formula  symmetry  case  theory  remark  segregation energy at the site closest to the fault plane (negative = bound) [eV]  segregation energy at the lowest-energy site near the fault (negative = bound) [eV]
titanium (Ti)  P6₃/mmc, hexagonal  substitutional Cd on the Ti site at the maximum of the generalized stacking fault energy (GSFE) curve for 1/3[1̄21̄0] slip on the (101̄0) plane  RPBE on r²SCAN geometries  not checked against measurements  -0.110  -0.196